compound	symmetry	case	method	result
RhAl	Pm-3m	N migration by the interstitial mechanism, at the highest saddle for diffusion in three dimensions, N next to 2 Al and 2 Rh	r2SCAN meta-GGA	shortest N-Al distance 1.84 Å; shortest N-Rh distance 1.98 Å; distance of N from the nearest ideal Rh site 1.59 Å; length of N's hop 1.40 Å
interstitial N at the Σ11 (113)[1-10] symmetric tilt grain boundary in L12 Al3Sc	-	1.81 solute atoms per nm²	r2SCAN meta-GGA	shortest N-Al distance 1.92 Å; shortest N-Sc distance 2.17 Å; Bader charge of the N solute -2.48 e; expansion normal to the boundary, relative to the clean one 0.02 Å
RuAl	Pm-3m	N in an interstitial position (N_i), most stable site, N next to 2 Al and 4 Ru	r2SCAN meta-GGA	shortest N-Al distance 1.83 Å; shortest N-Ru distance 2.10 Å; distance of N from the nearest ideal Al site 1.49 Å
CuAl2	I4/mcm	N bound to the Cu vacancy, N next to 4 Al	r2SCAN meta-GGA	shortest N-Al distance 1.87 Å; distance of N from the nearest ideal Al site (an occupied one) 1.72 Å; distance of N from the nearest vacated Cu site 2.8 Å